Calculated properties

Crystal; Space group; System; Theory; Remark; Result
Ti2AlN; P63/mmc, No. 194; O_{i} migration, transport along [001], the axis of lowest mobility; RPBE + harmonic transition-state theory on rescaled r²SCAN geometries and vibrations; "not checked against measurements; one saddle of the network is mostly a move of host atoms, with an assumed prefactor"; "log10 of the diffusivity in m²/s (100 °C) -73.5; log10 of the diffusivity in m²/s (400 °C) -43.1; log10 of the diffusivity in m²/s (800 °C) -29.0; activation energy of diffusion (Arrhenius slope at 400 °C) 5.05 eV; log10 of the diffusion prefactor D0 in m²/s (400 °C) -5.3"
a regular Si-O bond near the interface of SiO2 on relaxed Si0.25Ge0.75(001); -; 0.4 Å into the Si0.25Ge0.75 from interface 1, total charge 0, reaction: Si-O + H2 → Si-H + H-O; r²SCAN+rVV10 + transition-state theory with a kT/h prefactor; "one path at one site in one model; the products have a lower arrangement; not checked against measurements"; "log10 of the zero-point-corrected reverse rate per second (at 125 °C) 3.9; log10 of the zero-point-corrected reverse rate per second (at 400 °C) 7.8"
extra oxygen atom in an interstitial position near the SiO2/SiC(11-20) boundary (4H polytype); -; depth 7.4 Å in 4H-SiC (interface 2), coordination 1C+2Si for q = +2, 4Si for q = -2; HSE06; one site in one model; "net spin moment (charge state +1) 1 μB; length of the O atom's shortest bond, to C (charge state +1) 1.377 Å; intrinsic atomic orbital (IAO) charge of the O atom (charge state +1) -0.55 e; largest Hirshfeld spin of one atom, on C (charge state +1) 0.54 μB"
zircon-type ZrSiO4; -; complex formed by an Y dopant on a Zr site and a P dopant on a Si site, charge state 0; r²SCAN; such values missed their lab check; "initial-state O 1s binding-energy shift from the perfect crystal (mean over 2 atoms 1.3 Å from the defect's centre) 0.61 eV; initial-state O 1s binding-energy shift from the perfect crystal (mean over 2 atoms 2.4 Å from the defect's centre) -0.46 eV; initial-state O 1s binding-energy shift from the perfect crystal (mean over 2 atoms 2.8 Å from the defect's centre) 0.85 eV; initial-state O 1s binding-energy shift from the perfect crystal (mean over 2 atoms 2.9 Å from the defect's centre) -0.38 eV; initial-state O 1s binding-energy shift from the perfect crystal (mean over 2 atoms 3.7 Å from the defect's centre) -0.36 eV; initial-state Si 2p binding-energy shift from the perfect crystal (one atom 4.5 Å from the defect's centre) -0.23 eV"
a-TiO2; -; reaction Ti-O + H2S → Ti-SH + H-O of one molecule with one Ti-O bond, one bond chosen for a low-lying TS, d(Ti–O) = 1.88 Å, ∠Ti–O–Ti = 94° and 131° from this bond, 6 O on the attacked Ti, 3 Ti on the leaving O; r²SCAN on r²SCAN+rVV10 geometries; "the same calculation in r2SCAN+rVV10 missed its lab check on reaction energies; a learned potential made the glass; other bonds change too; the search is unsure in glasses with a metal; the attacked bond doesn't fully break; includes a lasting rearrangement of the glass"; reaction energy (from the free gas and the empty glass, negative if favourable) 0.72 eV
the transition state of the gas-phase protolysis TaH2I3 + H2 → TaH3I2 + HI; -; singlet path; ωB97X-D3(BJ); -; "magnitude of the imaginary frequency 639 cm-1; total Hirshfeld charge on the first reactant's atoms 0.02 e"
adsorbed Al(C2H5)3 on the aluminum-terminated (001) surface of θ-phase CuAl2 precovered by 6.2 iodine atoms per square nanometer; -; simulation cell of 1.46 nm² in the surface plane; r²SCAN+rVV10//rev-vdW-DF2; the same calculation in rev-vdW-DF2 missed its lab check on clean surfaces; adsorption energy (negative if bound) -0.70 eV
amorphous Ga2O3; -; "O atom (neighbours Ga at 1.88 Å (which has 5 O), Ga at 1.89 Å (4 O), Ga at 1.95 Å (4 O); 2.91 Å from the defect) at an O vacancy (charge 0; the missing O was bonded to 3 Ga; nearest metals Ga at 2.1 Å, Ga at 2.1 Å, Ga at 2.3 Å, Ga at 3.0 Å and Ga at 3.2 Å)"; r²SCAN ΔSCF; "not checked against measurements; a learned potential made the glass"; core-level O 1s binding-energy shift (relative to its element's mean in the defect-free film) 0.52 eV